First-principles data

DD-RSH-CAM run on Mg3CdTe4 (space group P-43m), Pd on Mg's site, an ordered alloy finished: nearest-neighbor Pd-Te distance (charge state 0) = 2.70 angstrom, off-center distance of the Pd dopant, charge state 0 = 0.18 angstrom, nearest-neighbor Pd-Te distance (charge state -1) = 2.74 angstrom, off-center distance of the Pd dopant, charge state -1 = 0.00 angstrom, nearest-neighbor Pd-Te distance (charge state -2) = 2.68 angstrom, off-center distance of the Pd dopant, charge state -2 = 0.02 angstrom